First-principles data

1. monoclinic HfO$_2$, defect pair of a F atom occupying an O lattice site and a Lu atom occupying a Hf lattice site, charge +1, spin 1/2, on the O site with 3 Hf at a mean 2.08 Å, about C1 symmetry, nucleus: O with 2 Hf at 2.13 to 2.15 Å and 1 Lu at 2.38 Å, with the most spin: HSE06 ¹⁷O A-tensor eigenvalue of smallest magnitude 66.0 MHz, ¹⁷O A-tensor eigenvalue of intermediate magnitude 66.6 MHz, ¹⁷O principal hyperfine coupling constant (largest in magnitude) -272 MHz, A$_{iso}$^core(¹⁷O) 95.7 MHz